First-principles data

| formula | symmetry | system | method | remark | result | measured |
|---|---|---|---|---|---|---|
| antiferroelectric potassium cyanide | - | - | PBE0 | - | heat of formation -0.3 eV/atom | KCN (Fm-3m): formation enthalpy = -113 kJ/mol (298 K) |
| BT4 | Pmmn | - | r2SCAN0 | of the electrons alone, at long wavelengths | n 2.12; optical anisotropy Δn 0.0586 | refractive index = 2.41 (orthorhombic, at 589 nm, middle principal value) |
| CeAl2 | Fd-3m | - | vdW-DF2 | - | Ce spin moment 0.93 μ_B | ordered moment = 0.8 μB (for Ce, approximate amplitude of sinusoidally modulated moment (spin density wave)) |
| NaBaP3O9 | P212121 | - | GGA-PBE | - | calculated E_g^dir 5.34 eV | - |
| protonated trititanate | C2/m | - | rev-vdW-DF2 | - | heat of formation -2.6 eV/atom | - |
| 1T-vanadium(IV) selenide | P-3m1 | - | SCAN | - | V spin moment 1.27 μ_B | - |
| CrP4 | C2/c | - | HSEsol | - | calculated E_g^dir 1.12 eV | - |
| K3B6O10Cl | R3m | on the r2SCAN structure | HSE | - | calculated E_g^dir 6.93 eV | - |